Calculated properties

ωB97X-D3(BJ) run on gas-phase reaction HfI4 + H2O2 → Hf(OOH)I3 + HI finished: reaction entropy change ΔS at 298 K and a pressure of 1 bar = 5.9 J/(mol K), reaction zero-point energy change ΔE_ZPE = -11.3 kJ/mol